{"compound": "monoclinic HfO2", "space_group": "P21/c", "system": "missing Hf atom paired with substitutional Si on the Hf site, charge -3, spin 1/2, about C1 symmetry, nucleus: Hf with 7 O at 2.03 to 2.23 Å, 2.11 Å from the atom with the most spin", "method": "HSE06", "remark": "the isotropic part lacks core polarization", "hafnium-177 hyperfine interaction tensor eigenvalue closest to zero [MHz]": -24.6, "¹⁷⁷Hf principal hyperfine coupling constant (middle by magnitude) [MHz]": -25.1, "principal component of A(¹⁷⁷Hf) with the largest absolute value [MHz]": -26.7}